Calculated properties

Sr₂BiNiO₆ (P2₁/c); r2SCAN+U; modulus of elasticity in shear 56.2 GPa; Young's modulus 146 GPa; lateral contraction ratio ν 0.30; density 6.91 g/cm3; K 121 GPa; AU 0.52
FeSi₂O₆ (C2/c); r2SCAN+U+rVV10; 11 component of the elastic stiffness tensor in Voigt notation 180 GPa; 12 component of the elastic stiffness tensor in Voigt notation 48.8 GPa; 13 component of the elastic stiffness tensor in Voigt notation 4.9 GPa; 22 component of the elastic stiffness tensor in Voigt notation 183 GPa; 23 component of the elastic stiffness tensor in Voigt notation -1.3 GPa; 33 component of the elastic stiffness tensor in Voigt notation 60.0 GPa